DFT results

SnZrTi2O8 (Pmm2) (at 9 GPa) was studied in DFT-PBEsol, where its maximum first-shell bond length around tin equals 2.000 Å and its change in cell volume equals -4.545 %.
Within DFT (LDA), O8Si3Sn (Cmmm) is found to have a maximum first-shell bond length around tin of 1.999 Å.
Within DFT-PBE, GeSb4SnTe8 (Cm) (uniaxially strained by +1% along [001]) is found to have a maximum first-shell bond length around tin of 3.511 Å and a mean lateral strain ε_lat of -0.133 %.
GeSeSnTe (Pmn2_1) (uniaxially strained by -0.75% along [100]) was studied in rev-vdW-DF2, where its maximum first-shell bond length around tin equals 3.466 Å and its mean lateral strain ε_lat equals 0.285 %.
Ge2O6Sn (C2/c) (-0.5% biaxial strain parallel to (001)) was studied in DFT-PBEsol, where its maximum first-shell bond length around tin equals 2.135 Å and its out-of-plane strain ε_⊥ for the (001) orientation equals 0.221 %.
Within DFT-PBEsol, GeSi4C4Sn (Imm2) is found to have a maximum first-shell bond length around tin of 2.152 Å.
Au3CuNi2Sn2 (Amm2) (uniaxially strained by -3.6% along [100]) was studied in DFT-PBEsol, where its maximum first-shell bond length around tin equals 2.919 Å and its mean lateral strain ε_lat equals 1.877 %.
Li7Sn2 (Cmmm) (uniaxially strained by +1% along [010]) was studied in DFT (r2SCAN), where its maximum first-shell bond length around tin equals 3.447 Å.
O4SiSn (Cmmm) (-0.8% biaxial strain parallel to (100)) was studied in DFT-PBE, where its maximum first-shell bond length around tin equals 2.087 Å and its out-of-plane strain ε_⊥ for the (100) orientation equals 0.363 %.
Within DFT (r2SCAN), Sn4SiGe5 (Imm2) (+1.5% biaxial strain in the (001) plane) is found to have a maximum first-shell bond length around tin of 2.786 Å and an out-of-plane strain ε_⊥ for the (001) orientation of -1.235 %.
Within r2SCAN+D3(BJ), Br2F2Sn (Cmmm) (+2.4% biaxial strain parallel to (010)) is found to have a maximum first-shell bond length around tin of 2.139 Å and an out-of-plane strain ε_⊥ for the (010) orientation of -0.641 %.
Within DFT-PBEsol, Ge7Sn (Amm2) is found to have a maximum first-shell bond length around tin of 2.597 Å.
Within DFT (r2SCAN), GeSiSn (Imm2) (-1.6% biaxial strain parallel to (100)) is found to have a maximum first-shell bond length around tin of 2.741 Å and an out-of-plane strain ε_⊥ for the (100) orientation of 0.872 %.
Within DFT-PBEsol, Al4O8SnZn (C2/m) (+0.75% biaxial strain parallel to (001)) is found to have a maximum first-shell bond length around tin of 2.285 Å and an out-of-plane strain ε_⊥ for the (001) orientation of -0.694 %.
Ge3N8Si2Sn (Pm) (+1.2% biaxial strain parallel to (001)) was studied in DFT (r2SCAN), where its maximum first-shell bond length around tin equals 2.008 Å and its out-of-plane strain ε_⊥ for the (001) orientation equals -0.821 %.
Sn2Si2CGe3 (Amm2) (+1% uniaxial strain along [010]) was studied in DFT-PBEsol, where its maximum first-shell bond length around tin equals 2.533 Å and its mean lateral strain ε_lat equals -0.406 %.